Calculated properties

compound	space group	system	method	result	expt.
ordered LiIn0.75Ga0.25Se2	R3m	-	r2SCAN+D4	calculated direct band gap 0.510 eV	-
delta′-Ti2N	-	(001)-plane biaxial strain: -0.8%	DFT (PBE)	a-axis lattice constant 4.115 angstrom; c lattice constant 8.915 angstrom; density 4.828 g/cm³; mean nearest-neighbour (NN) spacing 2.058 angstrom; shortest N–X distance (X in the first shell) 2.058 angstrom; distance from nitrogen to the furthest atom in its first coordination sphere 2.065 angstrom	unstrained Ti2N (P42/mnm): density 4.91 g/cm³ (X-ray density); unstrained Ti2N (δ', I41/amd): a = 4.144, c = 8.787 Å